Simulation summary

SRO (I4/mcm), under biaxial strain of -1.2% in the (100) plane / DFT-r2SCAN / density of states within about 0.2 eV of the Fermi energy 0.241 states/eV per atom / spin polarization ratio near the Fermi energy -90.71 % / maximum spin magnetic moment on a single atom 1.420 μ_B / strain energy Es 3.761 meV atom⁻¹ / average in-plane normal stress (+ tensile, − compressive) -3.938 GPa [experiment: unstrained SrRuO3 (perovskite, Pnma): ordered moment = 1.4 μB (for Ru, neutron diffraction)]
Ru6PtNi2 (P-3m1), at 6 GPa / DFT (LDA) / density of states within about 0.2 eV of the Fermi energy 1.202 states/eV per atom
hexagonal tantalum diboride, applied [0001]–[112̄0] shear of +3.6% / DFT-PBEsol / density of states within about 0.2 eV of the Fermi energy 0.323 states/eV per atom / Fermi velocity averaged over the Fermi surface 8.804 10⁵ m/s / strain energy Es 8.565 meV atom⁻¹ / shear stress 8.342 GPa
V₅W₂Cr (I4/mmm) / WC / density of states within about 0.2 eV of the Fermi energy 1.129 states/eV per atom